crystal, system, functional, remark, lower limit of log10 of the uptake rate on oxygen-covered tungsten over that on Si3N4 at 250 °C, lower limit of log10 of the uptake rate on oxygen-covered tungsten over that on Si3N4 at 400 °C, lower limit of log10 of the uptake rate on oxygen-covered tungsten over that on Si3N4 at 550 °C, upper limit of log10 of the uptake rate on O-covered W over that on Si3N4 at 250 °C, upper limit of log10 of the uptake rate on O-covered W over that on Si3N4 at 400 °C, upper limit of log10 of the uptake rate on O-covered W over that on Si3N4 at 550 °C
"W(110), with half a layer of O in threefold hollows (2×1) versus amorphous Si3N4 with 4.3 NH2 and 4.3 NH per nm²", "initial uptake of MoF6 with no inhibitor, precursor at 10 Pa", transition-state theory on rev-vdW-DF2//r2SCAN+rVV10 (no better than guessing on published processes), "this method missed its lab check on sticking probabilities; first steps on ideal surfaces, not a film's selectivity; one patch of a glass that a learned potential made; the limits are for a further step that takes 1 s or no time; the slab has a lower form; this approach missed its lab check on selectivity", -3.6, -5.3, -6.4, 2.2, 2.9, 3.3